Computed values

| crystal | case | theory | remark | result |
|---|---|---|---|---|
| Al(CH3)2* + RuOF4* → Al(CH3)2F* + RuOF3* on Ru(0001) | - | harmonic transition-state theory on r²SCAN+rVV10//rev-vdW-DF2 | the same calculation in rev-vdW-DF2 missed its lab check on barriers; no saddle, as the path falls straight to the products; a reactant or product has no intact minimum; further bonds break past the saddle | log10 k_fwd (s⁻¹ per site, unit coverages) at 200 °C 12.7; log10 k_fwd (s⁻¹ per site, unit coverages) at 300 °C 12.7; log10 k_fwd (s⁻¹ per site, unit coverages) at 400 °C 12.6 |
| reaction Ir(MeCp)(chd)* → Ir(chd)* + (MeCp)* on Ir(111) precovered with 1.2 (MeCp) per nm² | 1.61 nm² cell, chd: 1,3-cyclohexadiene | harmonic transition-state theory on RPBE//rev-vdW-DF2 | the path may rise further; only an estimate, as no saddle converged; may be too fast, as any rise to the separated fragments isn't counted; the reactant is unbound in this method, so this means little | decadic logarithm of the forward rate coefficient in s⁻¹ at 200 °C -11.4; decadic logarithm of the forward rate coefficient in s⁻¹ at 300 °C -7.5; decadic logarithm of the forward rate coefficient in s⁻¹ at 400 °C -4.8 |